First-principles data

When Sc6S5 [C2/m] is calculated with r²SCAN, the bulk modulus is 96 GPa.
When Y$_{6}$Ga$_{2}$Al [P$\bar{6}$2m] is calculated with GGA-PBEsol, the bulk modulus is 57 GPa.
When Cu$_{6}$BiAsS$_{8}$ [F$\bar{4}$3m] is calculated with PET-MAD-S 1.6 (machine-learned potential), the bulk modulus is 76 GPa.
When ScBiSe$_{3}$ [R3m] is calculated with MACE-MPA-0+D3(BJ) (machine-learned potential), the bulk modulus is 41 GPa.
When RbLiCdSe$_{2}$ [I$\bar{4}$m2] is calculated with PET-OMAD-S (machine-learned potential), the bulk modulus is 24 GPa.
We ran r²SCAN on Y$_{6}$Cu$_{2}$Zn$_{3}$Ag [I4mm] and found that its bulk modulus is 69 GPa.
We ran GGA-PBEsol on Mg$_{2}$YCu$_{9}$ [R$\bar{3}$m] and found that its bulk modulus is 115 GPa.
We ran PET-MAD-S 1.6+D3(BJ) (machine-learned potential) on ordered GaTe$_{0.5}$Se$_{0.25}$S$_{0.25}$ [Pm] and found that its bulk modulus is 29 GPa.
When WSnS$_{2}$Se$_{2}$ [Cm] is calculated with rVV10, the bulk modulus is 27 GPa.
When LaMoN$_{2}$ [P4/mmm] is calculated with HSE06, the bulk modulus is 199 GPa.
When ordered Hg$_{0.25}$Zn$_{0.75}$S$_{0.25}$Te$_{0.75}$ [P3m1] is calculated with SevenNet-0 (machine-learned potential), the bulk modulus is 42 GPa.
When La$_{2}$Cu$_{3}$Al [P6$_{3}$/mmc] is calculated with GGA-PBEsol, the bulk modulus is 78 GPa.
When YScPd$_{2}$Ga$_{2}$ [P$\bar{3}$m1] is calculated with PET-OMAD-S (machine-learned potential), the bulk modulus is 98 GPa.
We ran MACE-MPA-0 (machine-learned potential) on ZrCo$_{2}$P$_{2}$ [I4/mmm] and found that its bulk modulus is 200 GPa.
We ran r²SCAN on V$_{5}$MnFe$_{4}$ [P4/mmm] (remark: doubtful) and found that its bulk modulus is 112 GPa.
When Sc2Zr2Se5S [Pm] is calculated with GGA-PBEsol, the bulk modulus is 47 GPa.
When Sc3Ag3Te4Se2 [C2/m] is calculated with r²SCAN, the bulk modulus is 58 GPa.
When Ga$_{5}$NP$_{4}$ [Imm2] is calculated with PET-MAD-S 1.6 (machine-learned potential), the bulk modulus is 91 GPa.
When Cu3AgGe4P4S4 [R3m] is calculated with GGA-PBEsol, the bulk modulus is 83 GPa.
We ran GFN1-xTB (tight binding) on ordered WS$_{1.5}$Se$_{0.5}$ [P2/m] (remark: doubtful: it relaxed to a cell whose proportions differ from the given one's by over 8%) and found that its bulk modulus is 61 GPa.
When Mn$_{3}$FeB$_{3}$C [Pm] is calculated with GGA-PBEsol, the bulk modulus is 310 GPa.
When ordered Sb$_{2}$Se$_{2}$Te$_{0.5}$S$_{0.5}$ [C2/m] is calculated with rev-vdW-DF2, the bulk modulus is 37 GPa.
When CaPd$_{6}$In$_{6}$ [Immm] is calculated with PET-MAD-S 1.6 (machine-learned potential), the bulk modulus is 92 GPa.
When Sc6Si2C [Fm-3m] is calculated with PET-MAD-S 1.6 (machine-learned potential), the bulk modulus is 93 GPa.